First-principles data

With DFT-HSE06, we obtain for the (10-11) surface of Ta6Mo [R-3] (8.2 Å thick) (remark: doubtful: it includes the strain energy of another functional's geometry) a surface energy per unit area of 3.02 J/m2.
Calculations on the (100) surface of InAu5Sb2 [P21/m] (9.7 Å thick) with DFT-r2SCAN yield a surface energy per unit area of 0.33 J/m2.
With GFN1-xTB (tight binding), we obtain for a neutral Zr vacancy (V_{Zr}) (site 1 of 3) in Zr2S3 [R-3] (supercell of 40 atoms) (remark: doubtful: it relaxed to a cell whose proportions differ from the given one's by over 8%) a density of states N(E) averaged over approximately E_F ± 0.4 eV of 2.528 states/eV per atom.
Calculations on CaC12 [P6/mmm] with r2SCAN+D3(BJ) yield a formation energy of -0.10 eV atom⁻¹.
Calculations on HfCoSi3 [Cmmm] with DFT-HSE06 (remark: doubtful: it includes the strain energy of another functional's geometry) yield a formation energy of -0.54 eV atom⁻¹.
Calculations on a (010) film of Pt2B (about 8 Å thick, with Pd for the outermost Pt) with DFT (LDA) (remark: doubtful) yield a density of states N(E) averaged over approximately E_F ± 0.2 eV of 0.344 states/eV per atom.
With DFT-PBEsol, we obtain for Sc4HfCu5 [P4/mmm] a formation energy of -0.23 eV atom⁻¹.
Calculations on a neutral Se vacancy (next to 2 Mg and 2 Mn) in Mg2MnSe3 [Cm] (30-atom cell) with rMS-RPBEl (remark: not the ground state) yield a calculated largest eigenvalue gap in the neighborhood of the Fermi level of 1.535 eV and a calculated E_LUMO − E_HOMO of 1.535 eV.
With r2SCAN+rVV10, we obtain for a neutral Ca vacancy (V_{Ca}) (next to 4 Ba, 6 Ca and 2 Sr) in Ba3Sr3Ca8 [P-1] (28-atom simulation cell, with respect to the elemental phases) an energy of formation of 1.14 eV.
Calculations on Sr3CaAu2P2 [Cm] with DFT-PBEsol (remark: doubtful: it relaxed to a cell whose proportions differ from the given one's by over 8%) yield a formation energy of -0.81 eV atom⁻¹.
Calculations on Ga at the Cd position (Ga_{Cd}) (next to 1 Se and 3 Te) in Cd3ZnSeTe3 [Pmm2] (1 of 12 replaced) with vdW-DF2 (remark: doubtful) yield a M_tot per cell of 0.498 Bohr magnetons and a highest spin magnetic moment among all atomic sites of 0.097 Bohr magnetons.
With DFT-PBEsol, we obtain for Na4NiPdCr2F14 [C2/m] (remark: doubtful: the cells may be in different spin or electronic states, so their differences needn't come from the stated change) a reciprocal of the direction-averaged inverse hole effective mass of 5.225 m₀ and an energy of mixing ΔE_mix (reference states: Na2NiCrF7 and Na2PdCrF7, both in space group Imma) of -1.393 meV atom⁻¹.